Q: What does ωB97M-V//ωB97X-D3(BJ) give for gaseous Mo(SiMe3)F5 (name: pentafluoro(trimethylsilyl)molybdenum) (remark: not checked against measurements; spin-contaminated; lacks the spin-orbit correction)?
A: The VDE of the anionic complex of weakly interacting fragments is 3.57 eV.

Q: What does ωB97M-V//ωB97X-D3(BJ) give for gaseous IrCp(OH2) (name: aqua(cyclopentadienyl)iridium) (remark: not checked against measurements)?
A: The VDE of the anionic complex of weakly interacting fragments is 1.47 eV.

Q: What does B2GP-PLYP-D3(BJ)//ωB97X-D3(BJ) give for gaseous FeI (name: iron monoiodide) (remark: not checked against measurements; probably a little low, as the bonds to iodine come out too short)?
A: The VDE of the anion is 1.61 eV.

Q: What does r2SCAN-D4//ωB97X-D3(BJ) give for gaseous AsI2 (name: arsenic diiodide) (remark: not checked against measurements; a ground state's spin is unsure; probably a little low, as the bonds to iodine come out too short)?
A: The VDE of the anion is 1.92 eV.

Task: estimate the ωB97M-V//ωB97X-D3(BJ) result for gaseous RhI3 (name: rhodium triiodide) (remark: not checked against measurements; unsure, as CCSD(T) disagrees; a ground state's spin is unsure; not a one-electron transition, so may not be a spectrum's first strong band; probably a little low, as the bonds to iodine come out too short).
Answer: VDE of the anion 4.56 eV

Q: What does PBE0-D3(BJ)//ωB97X-D3(BJ) give for gaseous PdF2 (name: palladium difluoride) (remark: not checked against measurements)?
A: The VDE of the anion is 3.74 eV.

Q: What does B2GP-PLYP-D3(BJ)//ωB97X-D3(BJ) give for gaseous RuCl(NH2) (name: amidochlororuthenium) (remark: not checked against measurements; not a one-electron transition, so may not be a spectrum's first strong band)?
A: The VDE of the anion is 2.01 eV.

Q: What does r2SCAN-D4//ωB97X-D3(BJ) give for gaseous Zr(NEt2) (name: (diethylamido)zirconium) (remark: not checked against measurements)?
A: The VDE of the anion is 0.67 eV.

Task: estimate the r2SCAN-D4//ωB97X-D3(BJ) result for gaseous BMe(AsH3) (name: (arsine)(methyl)boron) (remark: not checked against measurements; the ion is at best metastable).
Answer: VDE of the anion 0.81 eV

Task: estimate the ωB97M-V//ωB97X-D3(BJ) result for gaseous ReCl (name: rhenium monochloride) (remark: not checked against measurements).
Answer: VDE of the anion 2.04 eV

Q: What does PBE0-D3(BJ)//ωB97X-D3(BJ) give for gaseous ZnEt2(NHMe2) (name: (dimethylamine)diethylzinc) (remark: not checked against measurements; the ion is at best metastable)?
A: The VDE of the anionic complex of weakly interacting fragments is 0.31 eV.

Task: estimate the ωB97M-V//ωB97X-D3(BJ) result for gaseous Mn(CO)3 (name: tricarbonylmanganese) (remark: not checked against measurements; the double hybrid and the other functionals disagree; a ground state's spin is unsure; spin-contaminated).
Answer: VDE of the anion 1.53 eV

Task: estimate the PBE0-D3(BJ)//ωB97X-D3(BJ) result for gaseous CoOBr2 (name: dibromooxocobalt) (remark: not checked against measurements; the double hybrid and the other functionals disagree; an electronic state is unsure; not a one-electron transition, so may not be a spectrum's first strong band).
Answer: VDE of the anion 4.86 eV

Task: estimate the ωB97M-V//ωB97X-D3(BJ) result for gaseous Zr(OiPr)2 (name: diisopropoxozirconium) (remark: not checked against measurements).
Answer: VDE of the anion 0.83 eV

Q: What does r2SCAN-D4//ωB97X-D3(BJ) give for gaseous HfF4(NHMe2) (name: (dimethylamine)tetrafluorohafnium) (remark: not checked against measurements; the ion is at best metastable)?
A: The VDE of the anion is 0.98 eV.

Q: What does CCSD(T)//ωB97X-D3(BJ) give for gaseous CHCl2I (name: dichloroiodomethane) (remark: not checked against measurements; not a one-electron transition, so may not be a spectrum's first strong band)?
A: The VDE of the anionic complex of weakly interacting fragments is 3.38 eV.

Task: estimate the ωB97M-V//ωB97X-D3(BJ) result for gaseous XeF4 (name: xenon tetrafluoride) (remark: not checked against measurements; spin-contaminated).
Answer: VDE of the anion 4.91 eV

Task: estimate the r2SCAN-D4//ωB97X-D3(BJ) result for gaseous ZrCl(OMe)3 (name: chlorotrimethoxozirconium) (remark: not checked against measurements; the ion is at best metastable).
Answer: VDE of the anion 1.42 eV

Q: What does PBE0-D3(BJ)//ωB97X-D3(BJ) give for gaseous HONO (name: nitrous acid) (remark: not checked against measurements)?
A: The VDE of the anion is 1.05 eV.

Q: What does B2GP-PLYP-D3(BJ)//ωB97X-D3(BJ) give for gaseous BH(AsH3) (name: (arsine)hydridoboron) (remark: not checked against measurements)?
A: The vertical detachment energy of the rearranged negative ion is 0.70 eV.

Q: What does r2SCAN-D4//ωB97X-D3(BJ) give for gaseous Co(CO)(NO)(CNMe) (name: carbonyl(methyl isocyanide)(nitrosyl)cobalt) (remark: not checked against measurements; the double hybrid and the other functionals disagree; an electronic state is unsure)?
A: The VDE of the anion is 2.05 eV.

Task: estimate the B2GP-PLYP-D3(BJ)//ωB97X-D3(BJ) result for gaseous RuOI (name: iodooxoruthenium) (remark: not checked against measurements; spin-contaminated; an electronic state is unsure; probably a little low, as the bonds to iodine come out too short).
Answer: VDE of the anion 3.66 eV

Q: What does PBE0-D3(BJ)//ωB97X-D3(BJ) give for gaseous Et2S2 (name: diethyl disulfide) (remark: not checked against measurements)?
A: The VDE of the anion is 1.90 eV.

Task: estimate the ωB97M-V//ωB97X-D3(BJ) result for gaseous ReO (name: rhenium monoxide) (remark: not checked against measurements).
Answer: VDE of the anion 1.98 eV